- aqueous-phase Si–N bond cleavage by H2O, aided by ethylenediamine, in the SiN_x model cluster SiF3-N(SiH3)2, 3 further explicit waters, etchant at 1 mol/L, associative path: ωB97M-V/SMD//B3LYP-D4 (remark: this method missed its lab check; no saddle was found, so a constrained structure stands in for it) Gibbs energy of the first transition state relative to the separated reactants (Si-O forms, 25 °C) 27.0 kJ/mol
- the aqueous cleavage of the Si-Si bond of SiH2(SiH3)-SiH3 (a cluster model of silicon) by HF with acetic acid, 3 further explicit waters, etchant at 1 mol/L, its parts already together, associative path: ωB97M-V/C-PCM//B3LYP-D4 (remark: this method missed its lab check; in ωB97M-V/SMD it lies below a neighboring minimum, so is no barrier from that side) Gibbs energy of the first transition state relative to the separated reactants (Si-F forms and 3 H transfers, 25 °C) 97.5 kJ/mol